Simulation summary

At the HSE06 level, a (11-20)-oriented LaAgSeTe surface [R-3m] (9.5 Å film) shows a mean nearest-neighbor separation of 2.823 Å, a film thickness measured between the outermost atomic centers of 7.777 Å and a minimum interatomic distance of 2.766 Å.

According to HSE06, vanadium at the Ga position in zinc-blende gallium mononitride (1 in 16) has a calculated HOMO-LUMO energy gap ΔE_HL of 2.106 eV, a total spin magnetic moment of the cell of 2 μ_B and a maximum local spin moment of 1.846 μ_B.